Q: What does r2SCAN+rVV10 give for the reaction [C2F3O2]* + MoO2Cl2 → Cl* + [C2F3O2]MoO2Cl* at a full inhibitor layer of CF3COOH (bound by CF3COOH → C2O2F3* + ½ H2; 5.6 per nm²), less one molecule per cell, on clean (100)-oriented TiN surface (supercell area of 1.78 nm²) (remark: an unconfirmed saddle)?
A: The QTAIM charge of the reacting Ti atom at the transition state is 1.91 e, the QTAIM charge of the reacting O atom at the transition state is -1.24 e, the QTAIM charge of the reacting Mo atom at the transition state is 2.48 e and the QTAIM charge of the reacting Cl atom at the transition state is -0.61 e.